DFT results

compound & space group & functional & result \\
\hline
Fe2Ni9Sb & P4/mmm & r2SCAN+SOC & m$_L$(Fe) with spins along the c direction 0.051 Bohr magnetons; Fe orbital magnetic moment (spin quantization axis along a) 0.052 Bohr magnetons \\
MnFeSi$_4$ & P4/mmm, #123 & r2SCAN+SOC & Mn orbital magnetic moment (spin quantization axis along a) 0.031 Bohr magnetons \\
AgCrSe2 & R-3m & r2SCAN+SOC & m$_L$(Cr) with spins along the c direction 0.010 Bohr magnetons; m$_L$(Se) with spins along the c direction 0.006 Bohr magnetons; Cr orbital magnetic moment (spin quantization axis along a) -0.009 Bohr magnetons \\
NiTeSe$_4$ & C2/m, #12 & r2SCAN+SOC & orbital contribution to the Ni magnetic moment with spins oriented along [0.31 0.01 1] 0.024 Bohr magnetons; orbital contribution to the Ni magnetic moment with spins oriented along [1 0.10 −0.69] 0.025 Bohr magnetons \\
LaYNi10 & Pmmm & r2SCAN+SOC & La orbital magnetic moment (spin quantization axis along a) -0.006 Bohr magnetons; Y orbital magnetic moment (spin quantization axis along a) -0.004 Bohr magnetons; m$_L$(La) with spins along the c direction -0.007 Bohr magnetons; m$_L$(Y) with spins along the c direction -0.005 Bohr magnetons \\
FePd$_6$Al & Cmmm, #65 & r2SCAN+SOC & Fe orbital magnetic moment (spin quantization axis along a) 0.056 Bohr magnetons; m$_L$(Fe) with spins along the c direction 0.060 Bohr magnetons \\
Ti3MnNi2Ga3 & P-62m & r2SCAN+SOC & Ni orbital magnetic moment (spin quantization axis along a) 0.006 Bohr magnetons \\
LaMnNi2 & R-3m & r2SCAN+SOC & orbital contribution to the Mn magnetic moment with spins oriented along [−0.17 −0.33 1] 0.018 Bohr magnetons; orbital contribution to the Ni magnetic moment with spins oriented along [−0.17 −0.33 1] 0.005 Bohr magnetons; Mn orbital magnetic moment (spin quantization axis along a) 0.005 Bohr magnetons \\
K2MgCrF6 & I4/mmm & r2SCAN+SOC & Cr orbital magnetic moment (spin quantization axis along a) -0.010 Bohr magnetons \\
V$_6$PtAs & Pm$\bar{3}$, #200 & r2SCAN+SOC & m$_L$(V) with spins along the c direction -0.005 Bohr magnetons \\
VNiPt$_2$ & P4/mmm, #123 & r2SCAN+SOC & m$_L$(V) with spins along the c direction -0.016 Bohr magnetons; m$_L$(Ni) with spins along the c direction -0.004 Bohr magnetons; m$_L$(Pt) with spins along the c direction 0.053 Bohr magnetons; V orbital magnetic moment (spin quantization axis along a) -0.014 Bohr magnetons; Ni orbital magnetic moment (spin quantization axis along a) 0.002 Bohr magnetons; Pt orbital magnetic moment (spin quantization axis along a) 0.050 Bohr magnetons \\
Cr$_3$NiAs$_4$ & P2/m, #10 & r2SCAN+SOC & orbital contribution to the Ni magnetic moment with spins oriented along [−0.29 0 1] 0.046 Bohr magnetons \\
CrMnB & C2/m, #12 & r2SCAN+SOC & orbital contribution to the Cr magnetic moment with spins oriented along [0.43 0 1] -0.005 Bohr magnetons; orbital contribution to the Mn magnetic moment with spins oriented along [0.43 0 1] 0.018 Bohr magnetons; orbital contribution to the Cr magnetic moment with spins oriented along [1 0 0.23] -0.007 Bohr magnetons; orbital contribution to the Mn magnetic moment with spins oriented along [1 0 0.23] 0.013 Bohr magnetons \\
CrSeS & P2$_1$/m, #11 & r2SCAN+SOC & Cr orbital magnetic moment (spin quantization axis along [203]) -0.010 Bohr magnetons; Se orbital magnetic moment (spin quantization axis along [203]) 0.007 Bohr magnetons; S orbital magnetic moment (spin quantization axis along [203]) -0.003 Bohr magnetons; orbital contribution to the Cr magnetic moment with spins oriented along [1 0 −0.81] -0.014 Bohr magnetons; orbital contribution to the Se magnetic moment with spins oriented along [1 0 −0.81] 0.007 Bohr magnetons; orbital contribution to the S magnetic moment with spins oriented along [1 0 −0.81] -0.002 Bohr magnetons \\
La$_2$Co$_2$AlC & Immm, #71 & r2SCAN+SOC & La orbital moment for magnetization along the b axis -0.005 Bohr magnetons; m$_L$(La) with spins along the c direction -0.002 Bohr magnetons; m$_L$(Co) with spins along the c direction 0.039 Bohr magnetons \\
Ca2FeCoB2 & P-4m2 & r2SCAN+SOC & m$_L$(Fe) with spins along the c direction 0.017 Bohr magnetons; Fe orbital magnetic moment (spin quantization axis along a) 0.050 Bohr magnetons \\
Sc$_2$MoPt$_9$ & P4/mmm, #123 & r2SCAN+SOC & m$_L$(Mo) with spins along the c direction 0.033 Bohr magnetons; Mo orbital magnetic moment (spin quantization axis along a) 0.002 Bohr magnetons \\
Na2MnScSe4 & P2/m & r2SCAN+SOC & orbital contribution to the Mn magnetic moment with spins oriented along [−0.90 0 1] 0.021 Bohr magnetons; orbital contribution to the Mn magnetic moment with spins oriented along [1 0 0.83] 0.022 Bohr magnetons \\
krausite (KFe(SO$_4$)$_2$·H$_2$O) & - & r2SCAN+SOC & orbital contribution to the Fe magnetic moment with spins oriented along [−0.47 −0.10 1] 0.016 Bohr magnetons; orbital contribution to the Fe magnetic moment with spins oriented along [−0.97 1 −0.46] 0.014 Bohr magnetons \\
FeCrO$_4$F & C2/c, #15 & r2SCAN+SOC & orbital contribution to the Fe magnetic moment with spins oriented along [1 0 0.62] 0.014 Bohr magnetons; Fe orbital moment for magnetization along the b axis 0.014 Bohr magnetons \\
Nb$_2$Cr$_2$C$_3$ & C2/m, #12 & r2SCAN+SOC & orbital contribution to the Cr magnetic moment with spins oriented along [0.18 0 1] 0.005 Bohr magnetons; Nb orbital moment for magnetization along the b axis 0.004 Bohr magnetons; Cr orbital moment for magnetization along the b axis 0.002 Bohr magnetons \\
RbFe(SeO$_3$)(SeO$_4$) & R$\bar{3}$m, #166 & r2SCAN+SOC & Fe orbital magnetic moment (spin quantization axis along a) 0.015 Bohr magnetons; orbital contribution to the Fe magnetic moment with spins oriented along [0.50 1 0.27] 0.016 Bohr magnetons \\
FeCo$_4$Ni$_4$ & I4/mmm, #139 & r2SCAN+SOC & m$_L$(Fe) with spins along the c direction 0.053 Bohr magnetons; Fe orbital magnetic moment (spin quantization axis along a) 0.054 Bohr magnetons \\
NiPt$_5$ & Cmmm, #65 & r2SCAN+SOC & orbital contribution to the Ni magnetic moment with spins oriented along [−0.08 1 0] 0.019 Bohr magnetons; orbital contribution to the Ni magnetic moment with spins oriented along [1 0.01 0] 0.020 Bohr magnetons \\